Calculated properties

Formula & Case & Theory & Remark & Result \\
\hline
the gas-phase reaction TeH(NEt2) → TeH + NEt2 & - & a collision-limit estimate on r2SCAN-D4//PBE0-D3(BJ) & not checked against measurements; spin-orbit coupling is treated only roughly & log10 of an upper bound on the high-pressure rate constant in s⁻¹ at 200 °C 2.4; log10 of an upper bound on the high-pressure rate constant in s⁻¹ at 300 °C 5.1; log10 of an upper bound on the high-pressure rate constant in s⁻¹ at 400 °C 6.9 \\
the gas-phase reaction SiH3(OSiH3) → SiH2(OSiH3) + H & - & a collision-limit estimate on PBE0-D3(BJ) & not checked against measurements & log10 of an upper bound on the high-pressure rate constant in s⁻¹ at 200 °C -23.3; log10 of an upper bound on the high-pressure rate constant in s⁻¹ at 300 °C -16.1; log10 of an upper bound on the high-pressure rate constant in s⁻¹ at 400 °C -11.1 \\
the gas-phase reaction As(NCO)3 → As(NCO)2 + NCO & - & a collision-limit estimate on ωB97M(2)//PBE0-D3(BJ) & not checked against measurements & log10 of an upper bound on the high-pressure rate constant in s⁻¹ at 200 °C -17.3; log10 of an upper bound on the high-pressure rate constant in s⁻¹ at 300 °C -11.0; log10 of an upper bound on the high-pressure rate constant in s⁻¹ at 400 °C -6.6 \\
gas-phase reaction SbH2(OH) → SbH2 + OH & - & a collision-limit estimate on r2SCAN-D4//PBE0-D3(BJ) & not checked against measurements & log10 of an upper bound on the high-pressure rate constant in s⁻¹ at 200 °C -16.5; log10 of an upper bound on the high-pressure rate constant in s⁻¹ at 300 °C -10.6; log10 of an upper bound on the high-pressure rate constant in s⁻¹ at 400 °C -6.4 \\
the gas-phase reaction W(C2Me2)(CO)5 → W(C2Me2)(CO)4 + CO & C2Me2: 2-butyne & a collision-limit estimate on PBE0-D3(BJ) & not checked against measurements & log10 of an upper bound on the high-pressure rate constant in s⁻¹ at 200 °C 8.1; log10 of an upper bound on the high-pressure rate constant in s⁻¹ at 300 °C 9.6; log10 of an upper bound on the high-pressure rate constant in s⁻¹ at 400 °C 10.7 \\
gas-phase reaction GeMe3(SMe) → GeMe3 + SMe & - & a collision-limit estimate on PBE0-D3(BJ) & not checked against measurements & log10 of an upper bound on the high-pressure rate constant in s⁻¹ at 200 °C -17.1; log10 of an upper bound on the high-pressure rate constant in s⁻¹ at 300 °C -10.9; log10 of an upper bound on the high-pressure rate constant in s⁻¹ at 400 °C -6.5 \\
gas-phase reaction GaMe2I → GaMe2 + I & - & a collision-limit estimate on ωB97M(2)//PBE0-D3(BJ) & not checked against measurements & log10 of an upper bound on the high-pressure rate constant in s⁻¹ at 200 °C -20.4; log10 of an upper bound on the high-pressure rate constant in s⁻¹ at 300 °C -14.0; log10 of an upper bound on the high-pressure rate constant in s⁻¹ at 400 °C -9.4 \\
gas-phase reaction [CdH2]2 → 2 CdH2 & - & a collision-limit estimate on CCSD(T)//PBE0-D3(BJ) & not checked against measurements; the dimer is a loose pair & log10 of an upper bound on the high-pressure rate constant in s⁻¹ at 200 °C 12.1; log10 of an upper bound on the high-pressure rate constant in s⁻¹ at 300 °C 12.5; log10 of an upper bound on the high-pressure rate constant in s⁻¹ at 400 °C 12.7 \\
gas-phase reaction Se(tBu)Cl → SeCl + tBu & - & a collision-limit estimate on r2SCAN-D4//PBE0-D3(BJ) & not checked against measurements & log10 of an upper bound on the high-pressure rate constant in s⁻¹ at 200 °C -5.6; log10 of an upper bound on the high-pressure rate constant in s⁻¹ at 300 °C -1.3; log10 of an upper bound on the high-pressure rate constant in s⁻¹ at 400 °C 1.7 \\
the gas-phase reaction Hf(MeCp)(OH)3 → Hf(MeCp)(OH)2 + OH & - & a collision-limit estimate on ωB97M-V//PBE0-D3(BJ) & not checked against measurements & log10 of an upper bound on the high-pressure rate constant in s⁻¹ at 200 °C -39.1; log10 of an upper bound on the high-pressure rate constant in s⁻¹ at 300 °C -29.2; log10 of an upper bound on the high-pressure rate constant in s⁻¹ at 400 °C -22.2 \\
the gas-phase reaction [AlH2(vinyl)]2 → 2 AlH2(vinyl) & - & a collision-limit estimate on ωB97M(2)//PBE0-D3(BJ) & not checked against measurements & log10 of an upper bound on the high-pressure rate constant in s⁻¹ at 200 °C 4.7; log10 of an upper bound on the high-pressure rate constant in s⁻¹ at 300 °C 7.3; log10 of an upper bound on the high-pressure rate constant in s⁻¹ at 400 °C 9.1 \\
gas-phase reaction TeMe → Te + Me & - & a collision-limit estimate on CCSD(T)//PBE0-D3(BJ) & not checked against measurements; spin-orbit coupling is treated only roughly & log10 of an upper bound on the high-pressure rate constant in s⁻¹ at 200 °C -8.7; log10 of an upper bound on the high-pressure rate constant in s⁻¹ at 300 °C -4.4; log10 of an upper bound on the high-pressure rate constant in s⁻¹ at 400 °C -1.4 \\
gas-phase reaction PH2Cl → PH2 + Cl & - & a collision-limit estimate on ωB97M(2)//PBE0-D3(BJ) & not checked against measurements & log10 of an upper bound on the high-pressure rate constant in s⁻¹ at 200 °C -19.6; log10 of an upper bound on the high-pressure rate constant in s⁻¹ at 300 °C -13.4; log10 of an upper bound on the high-pressure rate constant in s⁻¹ at 400 °C -9.0 \\
gas-phase reaction [Sn(NMe2)2]2 → 2 Sn(NMe2)2 & - & a collision-limit estimate on ωB97M-V//PBE0-D3(BJ) & not checked against measurements & log10 of an upper bound on the high-pressure rate constant in s⁻¹ at 200 °C 5.0; log10 of an upper bound on the high-pressure rate constant in s⁻¹ at 300 °C 7.6; log10 of an upper bound on the high-pressure rate constant in s⁻¹ at 400 °C 9.4 \\
gas-phase reaction Sn(OSiMe3)4 → Sn(OSiMe3)3 + OSiMe3 & - & a collision-limit estimate on PBE0-D3(BJ) & not checked against measurements & log10 of an upper bound on the high-pressure rate constant in s⁻¹ at 200 °C -22.3; log10 of an upper bound on the high-pressure rate constant in s⁻¹ at 300 °C -14.8; log10 of an upper bound on the high-pressure rate constant in s⁻¹ at 400 °C -9.6 \\
the gas-phase reaction RhF3 → RhF2 + F & - & a collision-limit estimate on ωB97M(2)//PBE0-D3(BJ) & not checked against measurements & log10 of an upper bound on the high-pressure rate constant in s⁻¹ at 200 °C -11.4; log10 of an upper bound on the high-pressure rate constant in s⁻¹ at 300 °C -6.7; log10 of an upper bound on the high-pressure rate constant in s⁻¹ at 400 °C -3.3 \\
gas-phase reaction SiMe3(SH) → SiMe3 + SH & - & a collision-limit estimate on ωB97M-V//PBE0-D3(BJ) & not checked against measurements & log10 of an upper bound on the high-pressure rate constant in s⁻¹ at 200 °C -26.8; log10 of an upper bound on the high-pressure rate constant in s⁻¹ at 300 °C -19.1; log10 of an upper bound on the high-pressure rate constant in s⁻¹ at 400 °C -13.7 \\
gas-phase reaction BH3(AsH3) → BH3 + AsH3 & - & a collision-limit estimate on ωB97M(2)//PBE0-D3(BJ) & not checked against measurements & log10 of an upper bound on the high-pressure rate constant in s⁻¹ at 200 °C 10.0; log10 of an upper bound on the high-pressure rate constant in s⁻¹ at 300 °C 11.2; log10 of an upper bound on the high-pressure rate constant in s⁻¹ at 400 °C 12.0 \\
gas-phase reaction Hf(NHMe)(NMe2)3 → Hf(NMe2)3 + NHMe & - & a collision-limit estimate on ωB97M(2)//PBE0-D3(BJ) & not checked against measurements & log10 of an upper bound on the high-pressure rate constant in s⁻¹ at 200 °C -27.3; log10 of an upper bound on the high-pressure rate constant in s⁻¹ at 300 °C -19.3; log10 of an upper bound on the high-pressure rate constant in s⁻¹ at 400 °C -13.6 \\
the gas-phase reaction [SnCl2]2 → 2 SnCl2 & - & a collision-limit estimate on r2SCAN-D4//PBE0-D3(BJ) & not checked against measurements & log10 of an upper bound on the high-pressure rate constant in s⁻¹ at 200 °C 6.2; log10 of an upper bound on the high-pressure rate constant in s⁻¹ at 300 °C 8.3; log10 of an upper bound on the high-pressure rate constant in s⁻¹ at 400 °C 9.8 \\
gas-phase reaction GeMe3Br → GeMe2Br + Me & - & a collision-limit estimate on ωB97M-V//PBE0-D3(BJ) & not checked against measurements & log10 of an upper bound on the high-pressure rate constant in s⁻¹ at 200 °C -17.6; log10 of an upper bound on the high-pressure rate constant in s⁻¹ at 300 °C -11.3; log10 of an upper bound on the high-pressure rate constant in s⁻¹ at 400 °C -6.8 \\
gas-phase reaction [SrCl2]2 → 2 SrCl2 & - & a collision-limit estimate on r2SCAN-D4//PBE0-D3(BJ) & not checked against measurements & log10 of an upper bound on the high-pressure rate constant in s⁻¹ at 200 °C -7.2; log10 of an upper bound on the high-pressure rate constant in s⁻¹ at 300 °C -2.7; log10 of an upper bound on the high-pressure rate constant in s⁻¹ at 400 °C 0.4 \\
the gas-phase reaction [ZnClI]2 → 2 ZnClI & - & a collision-limit estimate on PBE0-D3(BJ) & not checked against measurements & log10 of an upper bound on the high-pressure rate constant in s⁻¹ at 200 °C 7.2; log10 of an upper bound on the high-pressure rate constant in s⁻¹ at 300 °C 8.9; log10 of an upper bound on the high-pressure rate constant in s⁻¹ at 400 °C 10.2 \\
gas-phase reaction [V(SH)4]2 → 2 V(SH)4 & - & a collision-limit estimate on r2SCAN-D4//PBE0-D3(BJ) & not checked against measurements; a ground state's spin is unsure; at the collision or kT/h limit & log10 of an upper bound on the high-pressure rate constant in s⁻¹ at 300 °C 13.1; log10 of an upper bound on the high-pressure rate constant in s⁻¹ at 400 °C 13.1 \\